First-principles data

At the DFT-r2SCAN level, the (001) surface of Mg2Y (I41/amd) (6.9 Å film) shows a WF of 2.86 eV.
At the r2SCAN+rVV10 level, Cr substituting for Fe in D019 Fe3Sn (P63/mmc) (1 in 18) shows a density of states N(E) averaged over approximately EF ± 0.4 eV of 0.595 states/eV per atom, a DOS spin polarization near EF of -24.45 %, a total magnetization of the cell of 46.95 Bohr magnetons and a largest on-site spin moment of 2.786 Bohr magnetons.
At the vdW-DF level, the (311) surface of cuprite (cuprous oxide) (t_film = 3.8 Å) (remark: doubtful: it includes the strain energy of another functional's geometry) shows a surface energy of 1.09 J/m^2.
At the HSE12s level, the (100) surface of Ta3NbV (C2/m) (13.2 Å film) shows a density of states N(E) averaged over approximately EF ± 0.2 eV of 1.153 states/eV per atom.
At the DFT-PBEsol level, a substitutional W impurity at the Sn site (W_Sn) in pyrite-type tin dioxide (Pa-3) (1 out of 8) shows a substitution energy E_sub of 0.14 eV.
At the WC level, a substitutional Sb impurity at the Sn site (Sb_Sn) (3-fold site) in Sn₂Ge₄SeTe₅ (P3m1) (1 out of 6) (remark: doubtful: it includes the strain energy of another functional's geometry) shows a substitution energy E_sub of 1.06 eV.
According to vdW-DF-cx, Pt substituting for Pd (next to 5 Al and 7 Pd) in Pd5Al3 (Pbam) (1 in 20) has a density of states N(E) averaged over approximately EF ± 0.4 eV of 0.329 states/eV per atom.
According to TM, the neutral Al self-interstitial (Alᵢ) in intermetallic LuAuAl (P31m) (supercell size: 27 atoms, reference: pure elements) (remark: doubtful: it includes the strain energy of another functional's geometry) has an E_form of 2.63 eV.
According to DFT-r2SCAN, a neutral Al antisite on the Ga site (Al_Ga) in InGaAlN₃ (indium gallium aluminum nitride) (P3m1) (supercell size: 24 atoms, reference: pure elements) has an E_form of -1.90 eV.
At the DFT-HSE06 level, a neutral Nb antisite on the Hf site (Nb_Hf) in Hf₂TiNbSi₈ (hafnium titanium niobium silicide) (C222) (supercell size: 36 atoms) shows a density of states N(E) averaged over approximately EF ± 0.4 eV of 0.195 states/eV per atom.
At the HSE03 level, intermetallic GdCuCd (P-62m) shows a theoretical bandgap of 0.00 eV.
At the r2SCAN+rVV10 level, the (100) surface of intermetallic CaRuSn (P4/nmm) (t_film = 9.0 Å) (remark: doubtful: it includes the strain energy of another functional's geometry) shows a surface energy of 1.39 J/m^2.
According to DFT-r2SCAN, a substitutional Pd impurity at the Si site (Pd_Si) in akimotoite (magnesium metasilicate) (R-3) (1 out of 14) has a substitution energy E_sub of 7.66 eV.
At the DFT-r2SCAN level, a neutral In antisite on the La site (In_La) in La₆In₂C (lanthanum indium carbide) (Fm-3m) (supercell size: 36 atoms) shows a density of states N(E) averaged over approximately EF ± 0.4 eV of 0.905 states/eV per atom.
According to r2SCAN-L, TiTaNbIr (F-43m) has a density of states N(E) averaged over approximately EF ± 0.4 eV of 0.826 states/eV per atom.
At the DFT-HSE06 level, the (11-20) surface of Ba₂AuSi (barium gold silicide) (R3m) (t_film = 6.7 Å) shows a density of states N(E) averaged over approximately EF ± 0.2 eV of 0.426 states/eV per atom.
At the rev-vdW-DF2 level, the (10-10) surface of FeB2 (P63/mmc) (9.6 Å film) shows a magnetic moment per atom of 0.06 Bohr magnetons per atom.
At the HSEsol level, the (001) surface of Sr2Sn (Pnma) (15.0 Å film) shows a theoretical Eg (direct) of 0.415 eV.
At the DFT (LDA) level, the (100) surface of intermetallic TiV₅ (Cmmm) (t_film = 6.4 Å) (remark: doubtful: it includes the strain energy of another functional's geometry) shows a surface energy of 2.72 J/m^2.
At the SCAN+rVV10 level, a substitutional P impurity at the O site (P_O) (site 2 of 2) in ScInO₃ (scandium indium oxide) (R3) (1 out of 24) shows a total magnetization of the cell of 1 Bohr magnetons and a largest on-site spin moment of 0.312 Bohr magnetons.
According to rVV10, a two-dimensional (2D) nanosheet of MoVSeTe₃ (C2/m) (layer count 4) has a mean nearest-neighbour distance of 2.620 Å, a thickness excluding van der Waals radii of 24.16 Å and a mean interlayer spacing ⟨d⟩ of 6.813 Å.
According to DFT-HSE06, TiMoC₂ (titanium molybdenum carbide) (R-3m) has a density of states N(E) averaged over approximately EF ± 0.2 eV of 0.250 states/eV per atom and an average vF of 6.625 10⁵ m/s.
At the DFT-r2SCAN level, a substitutional Fe impurity at the Ni site (Fe_Ni) in cubic rubidium nickel fluoride (Pm-3m) (1 out of 6) (remark: doubtful: the run may have ended in a false, metastable or unconverged electronic or spin state) shows a ⟨d⟩ from the doped site to its 6 NNs of 2.068 Å.
At the SevenNet-l3i5 (machine-learned potential) level, a substitutional Nb impurity at the Ta site (Nb_Ta) (site 1 of 2) in 4Hb-tantalum disulfide (1 out of 12) (remark: doubtful: it includes the strain energy of another functional's geometry) shows a substitution energy E_sub of 0.14 eV.
At the DFT-r2SCAN level, Bi6WO12 (R-3) shows a lattice parameter along the a axis of 10.45 Å and a lattice constant c of 9.352 Å.
According to DFT-r2SCAN, a neutral Ni vacancy (V_Ni) in intermetallic NiSn₂ (Fm-3m) (supercell size: 24 atoms) has an average nearest-neighbor outward relaxation at the defect site of -0.031 Å and a maximum host-atom displacement Δr_max of 0.031 Å.
According to DFT-HSE06, a neutral Sc antisite on the Zr site (Sc_Zr) in ScZrS (scandium zirconium sulfide) (P4/nmm) (supercell size: 24 atoms) has a density of states N(E) averaged over approximately EF ± 0.4 eV of 0.491 states/eV per atom.
According to r2SCAN+SOC, the (100) surface of SrAc2S2H4 (I4/mmm) (4.2 Å film) has a surface energy of 0.73 J/m^2.
According to DFT-r2SCAN, the (001) surface of Y₂ZrAs₃ (yttrium zirconium arsenide) (I4/mmm) (t_film = 16.8 Å) has a surface energy of 0.74 J/m^2.
According to vdW-DF2, the (100) surface of ScMnGe (scandium manganese germanide) (P4/nmm) (t_film = 9.5 Å) has a magnetic moment per atom of 0.70 Bohr magnetons per atom.
At the TM level, a substitutional S impurity at the As site (S_As) (site 1 of 2) in In₃PAsSb (Pm) (1 out of 4) shows a theoretical E_gap (HOMO-LUMO) of 0.000 eV.
According to DFT-PBEsol, the (11-20) surface of NiCo₂Ge₂ (nickel cobalt germanide) (P-6m2) (t_film = 5.8 Å) (remark: not the ground state) has a WF of 4.89 eV.